| compound | case | functional | remark | result |
|---|---|---|---|---|
| β-Si$_{3}$N$_{4}$(0001) termination carrying 6.0 NH$_{2}$ + 6.0 NH per nm² | N atom (in Cl4H5HfN3Ta; bonded to 2 H and Hf; accepting an H bond from N) of the adsorbed product of the step Hf-N-H* + TaCl5 → Hf-N-TaCl4* + HCl (earlier: HfCl4 binds at N-H and loses Cl as HCl, then NH3 replaces the grafted group's Cl with NH2, releasing HCl (three times)), adsorbed at a surface density of 0.67 × 10¹⁴ per cm² | r2SCAN+rVV10 | the product may have lower forms | N–H bond length 1.02 angstrom; N–Hf bond length 2.13 angstrom; r(H···A) as hydrogen-bond acceptor from N–H 2.17 angstrom; height relative to the topmost heavy atom of the surface before adsorption 1.2 angstrom |
| amorphous SiO2 with 4.1 OH per nm² | N atom (in C8H26N4Zr; bonded to H, 2 C and Zr; donating an H bond to O; one of 2 alike) of reacted Zr(NMe2)4 (turned into C8H26N4Zr (with H2 from the slab, on O)), coverage 0.69 per nm² | r2SCAN+rVV10 | one small patch, and a learned potential made the glass; the surface is metastable, as it has a lower form; other products may be lower | N–H bond length 1.02 angstrom; shortest N-C bond distance 1.47 angstrom; max. N-C bond distance 1.48 angstrom; N–Zr bond length 2.41 angstrom; H···O distance as donor D in D–H···O 1.96 angstrom; height relative to the topmost heavy atom of the surface before adsorption -0.2 angstrom |